First-principles data

HfO₂, polar orthorhombic phase (Pca21), (101) orientation, +1% biaxial strain, uniform P reversal, SA pathway (O across the cation planes) via Pbcm by DFT (LDA) (remark: the same calculation in r2SCAN+rVV10 missed its lab check; real films switch at far lower fields) → Ec (intrinsic, max. path slope, forward) 19.6 MV/cm, backward-switching intrinsic Ec, from the steepest gradient of the energy–polarization path 19.6 MV/cm